beta-Cu2V2O7 [C2/c, no. 15] by r2SCAN => isochoric specific heat at 298 K 0.594 J/(g K)
Na5AuO4 [C2/m, no. 12] by r2SCAN => isochoric specific heat at 298 K 0.560 J/(g K)
Ba2ZnAsN [P21/m, no. 11] by r2SCAN+rVV10 => isochoric specific heat at 298 K 0.271 J/(g K)
Cs4HF3 [Pm-3m] by r2SCAN+rVV10 => isochoric specific heat at 298 K 0.309 J/(g K)
Mg2Se3O8 [C2/c, no. 15] by r2SCAN => isochoric specific heat at 298 K 0.583 J/(g K)
Dy2NiMnO6 [P21/c, no. 14] by r2SCAN+U => isochoric specific heat at 298 K 0.360 J/(g K)
BaZrGe2O7 [C2, no. 5] by r2SCAN => isochoric specific heat at 298 K 0.426 J/(g K)
Ag2CdSnSe2S2 [C2, no. 5] by r2SCAN+rVV10 => isochoric specific heat at 298 K 0.282 J/(g K)
Cu2NiSiO5 [C2/m, no. 12] by r2SCAN+U => isochoric specific heat at 298 K 0.552 J/(g K)
fluorite-type SrCl2 [Fm-3m, no. 225] by r2SCAN+rVV10 => isochoric specific heat at 298 K 0.453 J/(g K)
Sc3InS6 [R3, no. 146] by r2SCAN => isochoric specific heat at 298 K 0.512 J/(g K)
TlLuSe2 [R-3m, no. 166] by r2SCAN+rVV10 => isochoric specific heat at 298 K 0.181 J/(g K)
CaFeF5 [P21/c, no. 14] by r2SCAN+U => isochoric specific heat at 298 K 0.775 J/(g K)
Sr2ZnO3 [Pnma, no. 62] by r2SCAN => isochoric specific heat at 298 K 0.447 J/(g K)
Sc(HCO2)3 [R-3c, no. 167] by r2SCAN+rVV10 => isochoric specific heat at 298 K 0.965 J/(g K)
3R-CuAlO2 by r2SCAN => isochoric specific heat at 298 K 0.571 J/(g K)
CH6N2 [P21/c, no. 14] by r2SCAN+rVV10 => isochoric specific heat at 298 K 1.63 J/(g K)
Ag2HgGeSeS3 [Cm] by r2SCAN => isochoric specific heat at 298 K 0.281 J/(g K)
YAlO3 [R-3c, no. 167] by r2SCAN => isochoric specific heat at 298 K 0.549 J/(g K)
KLaO2 [R-3m, no. 166] by r2SCAN => isochoric specific heat at 298 K 0.427 J/(g K)
BaRuOF4 [Pbcm, no. 57] by r2SCAN => isochoric specific heat at 298 K 0.442 J/(g K)
SrTb2S4 [Pnma, no. 62] by r2SCAN => isochoric specific heat at 298 K 0.305 J/(g K)
wurtzite BeO [P63mc] by r2SCAN => isochoric specific heat at 298 K 1.00 J/(g K)
LuBiO3 [Pnma, no. 62] by r2SCAN => isochoric specific heat at 298 K 0.245 J/(g K)
α-HgS by r2SCAN+rVV10 => isochoric specific heat at 298 K 0.200 J/(g K)
K2MoO4 [C2/m, no. 12] by r2SCAN => isochoric specific heat at 298 K 0.587 J/(g K)
Ag2ScGaSe4 [I-4, no. 82] by r2SCAN+rVV10 => isochoric specific heat at 298 K 0.293 J/(g K)
monoclinic Y2O3 [C2/m, no. 12] by r2SCAN => isochoric specific heat at 298 K 0.447 J/(g K)
K2Pb(SO4)2 [R-3m, no. 166] by r2SCAN => isochoric specific heat at 298 K 0.477 J/(g K)
BaCO3 [Pmmn, no. 59] by r2SCAN => isochoric specific heat at 298 K 0.417 J/(g K)
LiVO2(TeO3) [P212121, no. 19] by r2SCAN => isochoric specific heat at 298 K 0.558 J/(g K)
BaNd2ZnO5 [I4/mcm, no. 140] by r2SCAN => isochoric specific heat at 298 K 0.336 J/(g K)